Simulation summary

r2SCAN run on m-HfO₂, Si-Cu pair (Si_Hf–Cuᵢ), charge +3, atom: Si with 5 O at 1.65 to 1.86 Å and 1 Cu at 2.55 Å, part of the defect finished: ground-state partial charge on silicon from Bader analysis = 3.19 e
r2SCAN on r2SCAN+rVV10 geometries run on (111)-oriented CoSi₂ with a bare surface ending in the atomic planes Si, Co, Si, surface Si atom (bonded to 3 Co and 3 Si, and to F of the adsorbate; 0.1 Å below the adsorbate-free surface's top heavy atom) beside intact adsorbed MoF6, coverage 0.91 per nm² (remark: partly dissociated, with a bond stretched by over 18%; at best metastable, as a reacted form is lower) finished: Bader effective charge of silicon in the ground state = 0.96 e, Q_Bader of Si (final state, incl. core-hole charge) = 0.19 e
r2SCAN on r2SCAN+rVV10 geometries run on Si(100)-(2×1) slab with one NH₂ at the same end of every dimer in a row and one H at the opposite end, surface Si atom (bonded to N and 2 Si, and to O of the adsorbate; 1.6 Å below the adsorbate-free surface's top heavy atom) beside reacted HCOOH (inserted into a surface Si-Si bond), coverage 0.85 per nm² (remark: other products may be lower) finished: Bader effective charge of silicon in the ground state = 1.60 e, Q_Bader of Si (final state, incl. core-hole charge) = 0.79 e
r2SCAN on r2SCAN+rVV10 geometries run on TiN(111), with a full layer of NH in the places of the next N, Si atom (in C4H13N2Si; bonded to H and 2 N, and to N of the surface) of the adsorbed product of the step N-H* + SiH(NMe2)3 → N-SiH(NMe2)2* + HNMe2, coverage 1.08 per nm² (remark: an idealized termination; the product may have lower forms; the hole is probably overscreened in this small cell) finished: Q_Bader of Si (final state, incl. core-hole charge) = 2.68 e, change in adsorbate Bader electron population from the ground state to the core-hole state (overestimates electron transfer) = 0.61
r2SCAN on r2SCAN+rVV10 geometries run on bare hexagonal La₂O₃(0001) surface, Si atom (in C3H9Si; bonded to 3 C, and to O of the surface) of reacted SiHMe3 (split into C3H9Si (on O) and H (on La)), coverage 0.83 per nm² (remark: other products may be lower) finished: Bader effective charge of silicon in the ground state = 2.90 e
r2SCAN on r2SCAN+rVV10 geometries run on Si0.5Ge0.5(100)-(2×1), with one H on each dimer atom, surface Si atom (bonded to Si and 2 Ge, and to Si of the adsorbate; level with the adsorbate-free surface's top heavy atom) beside the adsorbed product of the step Si-H* + SiH(NMe2)3 → Si-SiH(NMe2)2* + HNMe2, coverage 0.82 per nm² (remark: one random arrangement of the alloy; the product may have lower forms) finished: Bader effective charge of silicon in the ground state = 0.06 e, Q_Bader of Si (final state, incl. core-hole charge) = -1.06 e
r2SCAN run on amorphous Ru₅₀Zr₅₀ with one added Si atom, relaxed from the largest voids, mean over sites (remark: a learned potential made the glass) finished: Bader effective charge of Si at the easiest hop's saddle, positive for electron loss = -0.66 e, Si Bader volume in the transition state for the lowest-barrier migration hop = 18.2 Å3, Si magnetic moment at the saddle point of the easiest hop = 0 μB, shortest interatomic distance to Si at the saddle point of the minimum-barrier jump = 2.35 angstrom
r2SCAN run on 4H-SiC (space group P6₃mc), O-H pair (O_C–Hᵢ), 4H polytype, charge -1, on the C site with 4 Si at 1.89 Å finished: net atomic charge from Bader analysis for one Si atom 1.3 Å from the center of the defect = 2.84 e, net atomic charge from Bader analysis for one Si atom 1.8 Å from the center of the defect = 2.22 e, net atomic charge from Bader analysis for one C atom 2.3 Å from the center of the defect = -2.74 e, net atomic charge from Bader analysis for one Si atom 2.5 Å from the center of the defect = 2.87 e, net atomic charge from Bader analysis for one Si atom 2.6 Å from the center of the defect = 1.96 e, average Bader charge of 2 C atoms 2.6 Å from the defect center = -2.67 e
r2SCAN run on PtSi (space group Pnma), MnP-type structure, axes b < a < c finished: Bader charge of Si on the site beside 6 Pt and 2 Si = 1.17 e, Bader charge of Pt on the site beside 6 Si and 4 Pt = -1.17 e
r2SCAN run on RuAl (space group Pm-3m), Si migration by the vacancy mechanism, starting from Si on Ru's site and a vacancy of Ru, whose lowest pair has Si moved to Al's site finished: Bader charge on Si at the saddle point = -0.22 e, Si magnetic moment at the saddle point = 0 μB, saddle-point relaxation volume = 2.5 Å3, shortest Si-Ru interatomic distance at the saddle point = 2.36 angstrom, shortest Si-Al interatomic distance at the saddle point = 2.45 angstrom
r2SCAN on r2SCAN+rVV10 geometries run on bare C54-TiSi2(001), surface Si atom (bonded to Si and 4 Ti, and to Sn of the adsorbate; level with the adsorbate-free surface's top heavy atom; one of 2 alike) beside reacted SnCl4 (split into Cl2Sn (on Si and Ti) and 2 × Cl (on Ti)), coverage 0.64 per nm² (remark: the thin slab distorts; the surface is metastable, as it has a lower form; other products may be lower) finished: Bader effective charge of silicon in the ground state = -0.58 e, Q_Bader of Si (final state, incl. core-hole charge) = -1.06 e
r2SCAN on r2SCAN+rVV10 geometries run on clean (0001) surface of β-Si₃N₄, surface Si atom (bonded to 3 N, and to O of the adsorbate; 0.3 Å below the adsorbate-free surface's top heavy atom; Si-N 1.69 to 1.78 Å, Si-adsorbate O 1.68 Å) beside intact adsorbed Mo(CO)6, coverage 0.67 per nm² (remark: the surface is metastable, as it has a lower form; at best metastable, as a reacted form is lower) finished: Bader effective charge of silicon in the ground state = 3.07 e, Q_Bader of Si (final state, incl. core-hole charge) = 2.99 e